BeB2C2 [Pm] | DFT (r2SCAN) | volumetric mass density 2.29 g/cm³ | energy relative to competing phases 20 meV/atom | atomization energy per atom 6.41 eV/atom
PbMoO(BO3) [Pmc2_1] | DFT (r2SCAN) | volumetric mass density 6.86 g/cm³ | energy relative to competing phases 89 meV/atom | atomization energy per atom 5.67 eV/atom
KTlLaNbO5 [P4/nmm] | DFT (r2SCAN) | volumetric mass density 5.91 g/cm³ | atomization energy per atom 5.72 eV/atom
LiV3O2N2 [P63/mmc] | DFT (r2SCAN) | volumetric mass density 5.51 g/cm³ | energy relative to competing phases -2 meV/atom | atomization energy per atom 5.83 eV/atom | D(EF) 0.08 per eV per atom
Hg4O2BrF [P-1] | r2SCAN+rVV10 | volumetric mass density 9.86 g/cm³ | energy relative to competing phases 33 meV/atom | atomization energy per atom 2.04 eV/atom
PrCr2Si2C [P4/mmm] | DFT (PBE) | volumetric mass density 5.99 g/cm³ | D(EF) 0.71 per eV per atom
beryllium arsenide [I4_1/acd] | r2SCAN+rVV10 | volumetric mass density 3.99 g/cm³ | energy relative to competing phases -29 meV/atom | atomization energy per atom 3.73 eV/atom
LuAuP [P6_3/mmc] | DFT (r2SCAN) | volumetric mass density 11.41 g/cm³ | atomization energy per atom 4.67 eV/atom | D(EF) 0.048 per eV per atom